Ac<sub>4</sub>Br<sub>4</sub>SSe<sub>3</sub> (space group No. 121)
functional: PET-OMat-S (machine-learned potential)
polycrystalline transverse sound velocity: 1.304 km s⁻¹
Debye temperature (elastic): 135.2 K

AgAsMgO<sub>4</sub> (space group No. 63)
functional: MACE-MPA-0+D3(BJ) (machine-learned potential)
wavenumber of the lowest-lying optical phonon at the Brillouin zone centre (negative if imaginary): 41.90 1/cm